DFT results

Cl-doped Σ11 (332)[1-10] symmetric tilt grain boundary in bcc Mo, substituting for Mo 0.5 Å from the boundary plane, one solute atom per 0.93 nm² by r²SCAN (remark: this method missed its lab check) → E_seg vs. substitutional solute in bulk Mo (E_seg < 0: segregation favored) -1.55 eV